Rb2TlSn3F9 (space group P3c1)
functional: r2SCAN meta-GGA
magnetic moment per atom: 0.00 μB/atom

ThNbN3 (space group Pm-3m)
functional: r2SCAN meta-GGA
magnetic moment per atom: 0.00 μB/atom

SrMg2Al2 (space group I4/mmm)
functional: DFT (PBEsol)
magnetic moment per atom: 0.00 μB/atom

BaAg2Ge2 (space group I4/mmm)
functional: DFT (PBEsol)
magnetic moment per atom: 0.00 μB/atom

thallium monoselenide (TlSe) (space group Fm-3m)
functional: r2SCAN meta-GGA
magnetic moment per atom: 0.00 μB/atom

CdZn4Se5 (space group I-4m2)
functional: r2SCAN meta-GGA
magnetic moment per atom: 0.00 μB/atom

Pd2AsTe3Se3 (space group R3)
functional: DFT-LDA
magnetic moment per atom: 0.00 μB/atom

SrLaNbO4 (space group I4mm)
functional: r²SCAN+rVV10
magnetic moment per atom: 0.00 μB/atom

Sr5Ge3 (space group I4/mcm)
functional: r2SCAN meta-GGA
magnetic moment per atom: 0.00 μB/atom

PtAg4AlO2 (space group P-3m1)
functional: r2SCAN meta-GGA
magnetic moment per atom: 0.00 μB/atom

CsSn(CO3)F (space group P-6m2)
functional: r2SCAN meta-GGA
magnetic moment per atom: 0.00 μB/atom

Na2SnSe3 (space group Cmc2_1)
functional: r²SCAN+rVV10
magnetic moment per atom: 0.00 μB/atom